Crystal & Space group & Theory & E$_f$ [eV per atom] \\
\hline
ScSi$_4$Sn$_3$ & Pm$\bar{3}$m & MACE-MPA-0 (machine-learned potential) & 0.2 \\
Ni$_3$PdPt$_4$Si$_8$ & Pm & LDA & -0.7 \\